First-principles data

Formula, System, Method, Remark, Thermochemical onset at 0 K [eV]
gas-phase dissociative electron attachment e⁻ + Ti(MeCp)H3 → Ti(MeCp)H2 + H⁻, -, ωB97M-V//ωB97X-D3(BJ), not checked against measurements, 1.55
gas-phase ion-pair formation e⁻ + SiMe3(StBu) → SiMe3⁺ + StBu⁻ + e⁻, -, CCSD(T)//ωB97X-D3(BJ), not checked against measurements, 8.06
gas-phase electron-impact dissociative ionization e + Fe(CO)₃(PF₃) → Fe(CO)₃⁺ + PF₃ + 2e, -, r2SCAN-D4//ωB97X-D3(BJ), not checked against measurements; a ground state's spin is unsure, 9.37
gas-phase ion-pair formation e⁻ + CrCpF → CrCp⁺ + F⁻ + e⁻, -, CCSD(T)//ωB97X-D3(BJ), not checked against measurements, 8.71
gas-phase dissociative electron attachment e⁻ + Mg(OH)(dmap) → Mg(OH) + dmap⁻, dmap: 1-dimethylamino-2-propoxo, r2SCAN-D4//ωB97X-D3(BJ), not checked against measurements, 2.87
gas-phase dissociative electron attachment e⁻ + ScCl2(OtBu) → ScCl(OtBu)⁻ + Cl, -, r2SCAN-D4//ωB97X-D3(BJ), not checked against measurements, 4.36
loss of H⁻ from SiH(NiPr₂) on gas-phase electron attachment to leave neutral Si(NiPr₂), -, CCSD(T)//ωB97X-D3(BJ), not checked against measurements, 2.50
gas-phase dissociative ionization e⁻ + MgCl(NHtBu) → Mg(NHtBu) + Cl⁺ + 2 e⁻, -, CCSD(T)//ωB97X-D3(BJ), not checked against measurements, 17.79
gas-phase ion-pair formation e⁻ + ZrCl(NMe2)2 → ZrCl(NMe2)⁻ + NMe2⁺ (rearranged) + e⁻, -, PBE0-D3(BJ)//ωB97X-D3(BJ), not checked against measurements, 9.09
gas-phase ion-pair formation e⁻ + SiF(NMe2) → SiF⁻ + NMe2⁺ (rearranged) + e⁻, -, CCSD(T)//ωB97X-D3(BJ), not checked against measurements, 9.13
gas-phase dissociative ionization e⁻ + SnMe3(OSiH3) → SnMe2(OSiH3) + CH3⁺ + 2 e⁻, -, CCSD(T)//ωB97X-D3(BJ), not checked against measurements, 12.80
the gas-phase dissociative electron attachment e⁻ + NbF5(NCMe) → NbF4(NCMe) + F⁻, NCMe: acetonitrile, PBE0-D3(BJ)//ωB97X-D3(BJ), not checked against measurements, 1.93
the gas-phase dissociative electron attachment e⁻ + MnCp(CO)(OH2) → Mn(CO)(OH2)⁻ (as loosely held pieces) + Cp, -, B2GP-PLYP-D3(BJ)//ωB97X-D3(BJ), not checked against measurements; a ground state's spin is unsure; spin-contaminated, 2.62
gas-phase ion-pair formation e⁻ + Si(NEtMe)(OMe)2 → Si(NEtMe)(OMe)⁺ + OCH3⁻ + e⁻, -, CCSD(T)//ωB97X-D3(BJ), not checked against measurements, 9.21
EI fragmentation MoCl₅(OH) + e⁻ → [OH]⁺ + MoCl₅ + 2e⁻ (gas phase), -, CCSD(T)//ωB97X-D3(BJ), not checked against measurements; some of this molecule's thresholds have a large triples correction, 14.96
the gas-phase dissociative ionization e⁻ + Se(tBu)2 → Se(tBu) + tBu⁺ + 2 e⁻, -, ωB97M-V//ωB97X-D3(BJ), not checked against measurements, 8.95